We ran rev-vdW-DF2//r2SCAN+rVV10 on the reaction O(surface) + 1/2 S2(g) → S(surface) + 1/2 O2(g) on initially bare tetragonal SrTiO3(001), SrO-ended, after replacing 2.5 O per nm² by S (1.21 nm² cell) (remark: not checked against measurements) and found that its coverage-averaged reaction energy, 0 → this coverage is 0.66 eV.

We ran ωB97M-V//ωB97X-D3(BJ) on the gas-phase reaction TeH(NiPr2)⁻ (weakly bound complex) → Te(NiPr2)⁻ + H (remark: not checked against measurements) and found that its D(0 K) is 1.73 eV.

When a shorted capacitor of wurtzite AlN (0001) between W(110) electrodes (8 cation planes thick, bcc W strained to fit the film, abrupt single-domain model, polarized from bottom to top, with one N vacancy in the outermost layer at the bottom interface, one per 42 Å², neutral cell) is calculated with LDA on r2SCAN+rVV10 geometries (remark: not checked against measurements), the uncorrected vacancy formation energy referenced to N2 at 0 K is 3.07 eV.

We ran r²SCAN on the niobium-chlorine pair (Nb_Mo–Cl_S) in 2H-molybdenum disulphide (2H polytype, at the measured lattice, charge 0) (remark: such values missed their lab check, which had only other elements) and found that its initial-state S 2p core-level binding-energy shift relative to the perfect crystal, averaged over 2 atoms 4.1 Å from the defect center is 0.06 eV and its initial-state Mo 3d core-level binding-energy shift relative to the perfect crystal, averaged over 2 atoms 4.1 Å from the defect center is -0.12 eV.